1. As2Se3 in non-crystalline form, one NH3 molecule, at one cell's lowest site, centred 2.97 Å from the nearest atom of the undisturbed glass, closest contact N to As 2.64 Å, at rest: r2SCAN+rVV10 (remark: a learned potential made the glass) rigid-host harmonic frequency ω of guest mode 7 (in descending order of frequency) 460 1/cm, rigid-host harmonic frequency ω of guest mode 8 (in descending order of frequency) 420 1/cm, rigid-host harmonic frequency ω of guest mode 9 (in descending order of frequency) 210 1/cm, rigid-host harmonic frequency ω of guest mode 10 (in descending order of frequency) 180 1/cm, rigid-host harmonic frequency ω of guest mode 11 (in descending order of frequency) 120 1/cm
2. single Zn atom adsorbed at the B step edge (triangular microfacet) of Ru(0001): r2SCAN+rVV10 (remark: this method missed its lab check on barriers; the slab's magnetism may be an artefact) migration barrier along the step bottom, by hopping 0.373 eV
3. bare cubic TaN(100), distorted, surface Ta atom (bonded to 5 N and H; 0.7 Å below the adsorbate-free surface's top heavy atom) beside intact adsorbed Sn(NMe2)4, coverage 0.65 per nm²: r2SCAN+rVV10 (remark: the thin slab distorts; the surface is metastable, as it has a lower form; at best metastable, as a reacted form is lower) shortest Ta–N bond length 2.16 Å, maximum Ta–N bond length 2.35 Å, length of the Ta–H bond 2.25 Å
4. hydroxylated monoclinic HfO2(-111), with 2.3 terminal OH and 2.3 bridging OH per nm², then modified (OH replaced by Br: 3.1 per nm²), recoil ejection of HfBr from the surface, kick along the outward normal to the group HfBr as a whole with ligands that it shared with its neighbours, which has 5 Hf-O, 1 Hf-Br and 1 Br-Hf bonds to the surface and whose Hf lies 2.05 Å below the highest atom, 1.31 nm² cell at 0 K: r2SCAN (remark: not checked against measurements) energy to remove a neutral HfBr fragment to infinity without any relaxation 21.05 eV
5. the aqueous oxidation of the Si-Si bond of Si(SiH3)(OH)2-SiH3 (a cluster model of silicon) by H2O2, no further explicit waters, etchant at 1 mol/L, one-step oxidation: ωB97M-V/SMD//B3LYP-D4 (remark: this method missed its lab check; probably too high, as this functional overestimates saddles with a long O-O bond) gas-phase electronic contribution to the activation free energy at 25 °C 90.6 kJ mol⁻¹, continuum solvation correction ΔΔG_solv to the free-energy barrier at 25 °C 1.2 kJ mol⁻¹, ΔZPE‡ at 25 °C 1.5 kJ mol⁻¹, thermal correction to ΔH‡ at 25 °C (ZPE not included) -0.2 kJ mol⁻¹, entropic component of the activation free energy (−TΔS, 25 °C) 41.9 kJ mol⁻¹
6. HBr/Si(100) at a coverage of 6.8 HBr per nm² (starting from the clean p(2×2) buckled-dimer surface), recoil ejection of H from the surface, kick along the outward normal to the H atom, which has 1 H-Si bond to the surface and lies 1.61 Å below the highest atom, 1.18 nm² cell at 0 K, one trajectory after a recoil of 4.032 eV: r2SCAN molecular dynamics mag. moment on the H (atomic spheres, 31.17 fs) 0.38 μ_B
7. am-In2O3, O atom (of those within 4 Å) whose 1s level changes most at an O vacancy (charge 0): LAK with a full core hole on r2SCAN geometries (remark: such values missed their lab check; a learned potential made the glass; most sites may ionize in a larger cell; some sites aren't minima in HSE06; some sites include a lasting rearrangement of the glass) site-averaged O K-edge XANES onset energy (21 sites, 0.25 Mb cross-section criterion, 1 eV broadening, energy scale aligned with the measured ZnO peak) 531.03 eV, 21-site minimum of the O K-shell photoabsorption threshold E_th (0.25 Mb crossing, 1 eV smearing, calibrated to the experimental ZnO peak position) 530.27 eV, highest O K-edge XAS onset energy among 21 sites (at a cross section of 0.25 Mb, broadened by 1 eV, aligned to the experimental ZnO peak) 531.53 eV, standard deviation (1σ) of the O K-edge absorption onset over 21 sites 0.33 eV, onset energy E_onset of the O K absorption edge at 0.25 Mb (average of the 8 sites with a first coordination shell of 3 In, 1 eV broadening, calibrated against the measured ZnO peak) 530.88 eV, onset energy E_onset of the O K absorption edge at 0.25 Mb (average of the 13 sites with a first coordination shell of 4 In, 1 eV broadening, calibrated against the measured ZnO peak) 531.11 eV
8. SiH3Cl* ⟶ SiH2Cl* + H* on a 5.1 nm⁻² F-precovered, Si-terminated IrSi(011) surface (b < a < c), 1.57 nm² cell: rev-vdW-DF2 (remark: this method missed its lab check on clean surfaces' barriers) reverse reaction barrier with respect to separately adsorbed products 1.33 eV